Computed values

Compound & Case & Method & Pd–N(ring) Wiberg bond index & Smallest Wiberg bond order among the Pd–OH2 bonds & Maximum palladium–water bond order (Wiberg) \\
\hline
[Pd(C$_3$H$_4$N$_2$)(H$_2$O)$_3$]²⁺ dissolved in water & square planar, singlet, ligand bound by 1 ring N, protonated at ring N; ligand, in any protonation state: pyrazole & ωB97M-V/SMD//B3LYP-D4 with no outer waters & 0.48 & 0.27 & 0.32 \\